{"compound": "monoclinic TiSnGe4O12", "space_group": "C2", "method": "r2SCAN", "mean distance from Ti to its 6 nearest neighbours [Å]": 1.993, "mean distance from Sn to its 6 nearest neighbours [Å]": 2.067}
{"compound": "trigonal TaMoS2Se2", "space_group": "P3m1", "system": "neutral Se antisite on the Mo site, simulation box of 24 atoms", "method": "optB88-vdW", "density of states within about 0.4 eV of the Fermi level [states/eV per atom]": 0.503}